{"compound": "non-crystalline SiCN hydrogenated to 39 at.% H (cell formula Si36N22C28H54)", "system": "reaction Si-C + H2 → Si-H + H-C of one molecule with one Si-C bond, at one 1.92 Å bond picked as typical, with the attacked Si bonded to 2 N and 2 C, and the leaving C to 4 Si at angles of 98°, 106° and 108° to the bond, with the molecule beside it, before it reacts", "method": "r2SCAN+rVV10", "remark": "the glass is a bond-switching model", "Bader charge of the attacked Si [e]": 2.90, "Bader charge of the leaving C [e]": -2.71, "Bader charge of the molecule's attacking H [e]": 0.01, "Bader charge of the transferred H [e]": -0.02}